DFT results

Within SevenNet-0 (machine-learned potential), CoMo2NiP2 (P-62m, no. 189) is found to have a volume of 12.2 Å³/atom.